CoPtNi4 [Pm, no. 6]; PBEsol+DMFT; largest persistent d-electron local moment in the paramagnet: 1.276 μ_B; largest instantaneous d-shell magnetic moment: 1.766 μ_B; mass enhancement m*/m: 2.528
BaLaFeRuO6 [P-42c]; PBEsol+DMFT; largest persistent d-electron local moment in the paramagnet: 4.462 μ_B; largest instantaneous d-shell magnetic moment: 4.526 μ_B
Ca2Co2N3 [C2/m, no. 12]; PBEsol+DMFT; largest persistent d-electron local moment in the paramagnet: 0.499 μ_B; largest instantaneous d-shell magnetic moment: 1.674 μ_B; mass enhancement m*/m: 1.589
NbIrSi [F-43m, no. 216]; PBEsol+DMFT; largest persistent d-electron local moment in the paramagnet: 0.073 μ_B; largest instantaneous d-shell magnetic moment: 1.682 μ_B
WIr2Co [Amm2]; PBEsol+DMFT; largest persistent d-electron local moment in the paramagnet: 0.366 μ_B; largest instantaneous d-shell magnetic moment: 1.512 μ_B; mass enhancement m*/m: 1.369
Au5Co [Cmmm, no. 65]; PBEsol+DMFT; largest persistent d-electron local moment in the paramagnet: 1.844 μ_B; largest instantaneous d-shell magnetic moment: 1.940 μ_B
Fe6NO [R-3, no. 148]; PBEsol+DMFT; largest persistent d-electron local moment in the paramagnet: 2.202 μ_B; largest instantaneous d-shell magnetic moment: 2.624 μ_B
IrCu2Ni [I4/mmm, no. 139], -0.8% equibiaxial strain in (100); PBEsol+DMFT; largest persistent d-electron local moment in the paramagnet: 0.280 μ_B; largest instantaneous d-shell magnetic moment: 1.028 μ_B; mass enhancement m*/m: 1.348
V2Pt3S3Se7 [P3m1, no. 156]; PBEsol+DMFT; largest persistent d-electron local moment in the paramagnet: 1.680 μ_B; largest instantaneous d-shell magnetic moment: 2.246 μ_B; mass enhancement m*/m: 2.536
SrMnIn3 [Pm-3m], +2% uniaxial strain along [001], other dimensions held; PBEsol+DMFT; largest persistent d-electron local moment in the paramagnet: 3.442 μ_B; largest instantaneous d-shell magnetic moment: 3.657 μ_B
VAu4 [C2/m, no. 12], (100) biaxial strain, ε_∥ = +3%, ε_⊥ = 0; PBEsol+DMFT; largest persistent d-electron local moment in the paramagnet: 3.016 μ_B; largest instantaneous d-shell magnetic moment: 3.258 μ_B
La2CoPtC [P4/mmm, no. 123]; PBEsol+DMFT; largest persistent d-electron local moment in the paramagnet: 0.273 μ_B; largest instantaneous d-shell magnetic moment: 1.502 μ_B; mass enhancement m*/m: 1.237
ZnCuMo2O8 [P-1], at 16 GPa; PBEsol+DMFT; largest persistent d-electron local moment in the paramagnet: 0.787 μ_B; largest instantaneous d-shell magnetic moment: 0.924 μ_B
Mo4Cr3WMn4Si4 [P-43m, no. 215]; PBEsol+DMFT; largest persistent d-electron local moment in the paramagnet: 0.672 μ_B; largest instantaneous d-shell magnetic moment: 2.050 μ_B; mass enhancement m*/m: 1.485
LuCu2O4 [I41/a, no. 88], -2% strain applied along the [001] axis; PBEsol+DMFT; largest persistent d-electron local moment in the paramagnet: 0.325 μ_B; largest instantaneous d-shell magnetic moment: 0.861 μ_B; mass enhancement m*/m: 2.091
VPd5Te [P4/mmm, no. 123], -1.5% strain applied along the [001] axis; PBEsol+DMFT; largest persistent d-electron local moment in the paramagnet: 2.198 μ_B; largest instantaneous d-shell magnetic moment: 2.675 μ_B